According to HSE06 on r2SCAN geometries, an O atom (bonded to 1 Ga and 2 Zn; 3.82 Å from the defect) at interstitial H (charge -1; as a hydroxyl; nearest metals Ga at 2.3 Å, Zn at 2.4 Å, In at 2.6 Å, Zn at 2.9 Å and In at 3.0 Å) in amorphous InGaZnO4 of low density (4.75 g/cm³) (remark: such values missed their lab check; a learned potential made the glass; metals trap two of the electrons, and in HSE06 such forms are almost never as stable as charge +1) has a ¹⁷O quadrupolar coupling constant C_Q of 4.76 MHz.